Formula  System  Functional  Remark  Result
NH2/NH-terminated amorphous Si3N4 (4.3 NH2/nm², 4.3 NH/nm²)  reaction N-H* + HfI4 → N-HfI3* + HI, 1.16 nm² cell, gas at 10 Pa  transition-state theory on r2SCAN+rVV10  this method missed its lab check on sticking probabilities; includes a surface proton's move; its edge-sharing tetrahedra may be unusually reactive; one patch of a glass that a learned potential made; the slab has a lower form  Arrhenius activation energy of the reaction from the adsorbed state at 250 °C 0.92 eV; base-10 logarithm of the Arrhenius A factor for reaction from the adsorbed precursor state in s⁻¹ at 250 °C 11.8; log10[k(250 °C)/s⁻¹] for the adsorbed precursor state reacting 2.9
amorphous HfO2 with 6.7 F per nm²  reaction aniline → NHPh* + H* (by N-H scission), 1.19 nm² cell, gas at 10 Pa  transition-state theory on ωB97M-V//r2SCAN+rVV10  r2SCAN+rVV10 missed its lab check on sticking probabilities; includes a rearrangement of the surface; one patch of a glass that a learned potential made; the slab has a lower form; with estimated vibrations  Arrhenius activation energy of the reaction from the adsorbed state at 250 °C 1.30 eV; log10[k(250 °C)/s⁻¹] for the adsorbed precursor state reacting 0.0; log10 of the gross forward rate per site in s⁻¹ at 250 °C, not corrected for the reverse reaction -0.1
a-Al2O3 (7.2 OH/nm²)  reaction [C4H9O3P]H* + HfCl4 → [C4H9O3P]HfCl3* + HCl at a full inhibitor layer of butylphosphonic acid (bound by BuPO3H2 + OH* → PC4H10O3* + H2O; 5.4 per nm²), 1.11 nm² cell, gas at 10 Pa  transition-state theory on ωB97M-V//r2SCAN+rVV10  not checked against measurements; from a constrained structure, not a true saddle; one patch of a glass that a learned potential made; the reference layer relaxed to a lower form; the slab has a lower form; the top may be a constrained point on the way into the layer; with estimated vibrations  Arrhenius activation energy of the reaction from the adsorbed state at 250 °C 0.75 eV; log10[k(250 °C)/s⁻¹] for the adsorbed precursor state reacting 5.3; base-10 logarithm of the reactive sticking coefficient, 250 °C -7.7
a-SiO2 (4.1 OH/nm²)  reaction O-H* + SiMe2(NMe2)2 → O-SiMe2(NMe2)* + HNMe2 (SiMe2(NMe2)2 = bis(dimethylamino)dimethylsilane), 1.45 nm² cell, gas at 10 Pa  transition-state theory on ωB97M-V//r2SCAN+rVV10  r2SCAN+rVV10 missed its lab check on sticking probabilities; one patch of a glass that a learned potential made; the slab has a lower form  Arrhenius activation energy of the reaction from the adsorbed state at 250 °C 0.46 eV; log10[k(250 °C)/s⁻¹] for the adsorbed precursor state reacting 6.9; lg(k_rev/s⁻¹), T = 250 °C 1.1; base-10 logarithm of the reactive sticking coefficient, 250 °C -2.4
clean copper (111) surface  reaction Hf(OtBu)4 → Hf(OtBu)3* + OtBu* (Hf(OtBu)4 = tetrakis(tert-butoxo)hafnium), 1.48 nm² cell, gas at 10 Pa  transition-state theory on rev-vdW-DF2//r2SCAN+rVV10  this method missed its lab check on sticking probabilities; crowded by its periodic images  Arrhenius activation energy of the reaction from the adsorbed state at 250 °C 0.52 eV; log10[k(250 °C)/s⁻¹] for the adsorbed precursor state reacting 8.8; lg(k_rev/s⁻¹), T = 250 °C 2.9; log10 of the gross forward rate per site in s⁻¹ at 250 °C, not corrected for the reverse reaction -0.9
monoclinic ZrO2(-111), hydroxylated (4.5 bridging OH per nm²)  reaction [C4H10O3P]H* + MoO2Cl2 → [C4H10O3P]MoO2Cl* + HCl at a full inhibitor layer of butylphosphonic acid (bound by BuPO3H2 + OH* → PC4H10O3* + H2O; 4.5 per nm²), 1.33 nm² cell, gas at 10 Pa  transition-state theory on optB88-vdW//r2SCAN+rVV10  not checked against measurements; an unconfirmed saddle; the reference layer relaxed to a lower form; with estimated vibrations  Arrhenius activation energy of the reaction from the adsorbed state at 400 °C 0.79 eV; log10[k(400 °C)/s⁻¹] for the adsorbed precursor state reacting 6.5; base-10 logarithm of the reactive sticking coefficient, 400 °C -6.1
clean ruthenium (0001) surface  reaction C6H6 → C6H5* + H* (by C-H scission), 1.01 nm² cell, gas at 10 Pa  transition-state theory on rev-vdW-DF2//r2SCAN+rVV10  this method missed its lab check on sticking probabilities  Arrhenius activation energy of the reaction from the adsorbed state at 250 °C 0.72 eV; log10[k(250 °C)/s⁻¹] for the adsorbed precursor state reacting 6.0; lg(k_rev/s⁻¹), T = 250 °C 8.4; base-10 logarithm of the reactive sticking coefficient, 250 °C 0.0
bare W(110)  reaction HfCl4 → HfCl3* + Cl* at a full inhibitor layer of butylamine (bound by BuNH2 → C4H10N* + ½ H2; 6.1 per nm²), 1.48 nm² cell, gas at 10 Pa  transition-state theory on optB88-vdW//r2SCAN+rVV10  not checked against measurements; a higher saddle may lie on the way; from a constrained structure, not a true saddle; the top may be a constrained point on the way into the layer; with estimated vibrations  Arrhenius activation energy of the reaction from the adsorbed state at 250 °C 3.46 eV; log10[k(250 °C)/s⁻¹] for the adsorbed precursor state reacting -21.5; lg(k_rev/s⁻¹), T = 250 °C 1.9; log10 of the gross forward rate per site in s⁻¹ at 250 °C, not corrected for the reverse reaction -30.6
pristine (100) surface of TiN  reaction [C5H7O2]* + Mo(C6H6)2 → [C5H7O2]Mo(C6H6)* + C6H6 at a full inhibitor layer of acetylacetone (enol) (bound by Hacac → C5H7O2* + ½ H2; 3.4 per nm²), 1.78 nm² cell, gas at 10 Pa  transition-state theory on optB88-vdW//r2SCAN+rVV10  not checked against measurements; a higher saddle may lie on the way; a spectator ligand has slipped on or left its metal; an unconfirmed saddle; its electronic state is in doubt; with estimated vibrations  Arrhenius activation energy of the reaction from the adsorbed state at 250 °C 3.90 eV; log10[k(250 °C)/s⁻¹] for the adsorbed precursor state reacting -24.9
amorphous TiO2 with 4.1 OH per nm²  reaction O-H* + HfCl4 → O-HfCl3* + HCl at a full inhibitor layer of pyridine (bound by pyridine + H* → C5H6N*; 1.4 per nm²), less one molecule per cell,, 1.46 nm² cell, gas at 10 Pa  transition-state theory on optB88-vdW//r2SCAN+rVV10  not checked against measurements; one patch of a glass that a learned potential made; with estimated vibrations  Arrhenius activation energy of the reaction from the adsorbed state at 250 °C 1.36 eV; log10[k(250 °C)/s⁻¹] for the adsorbed precursor state reacting 0.0; lg(k_rev/s⁻¹), T = 250 °C 10.1; Arrhenius activation energy for product desorption into the gas phase at 250 °C 0.37 eV; log10[k_des(product) (s⁻¹)] at 250 °C 12.2; base-10 logarithm of the reactive sticking coefficient, 250 °C 0.0